monoclinic Ga4Al3As7 (Cm), ordering with Cm symmetry, 52% of pairs unlike by PBEsol (remark: doubtful: it includes the strain energy of another functional's geometry) => total energy with respect to the Cm configuration with 48% unlike-atom pairs 0.316 meV/atom